PBEsol run on tetragonal La₅YIn₂ (I4/mmm) finished: average volume per atom = 30.2 Å³/atom
PBEsol, for the best-conducting or the mean polarisation run on cubic CuZn (P2₁3), wavelength: 633, thickness: 10 finished: energy ħω_pl of the lowest plasma resonance (highest-conductivity or mean polarisation) = 12.50 eV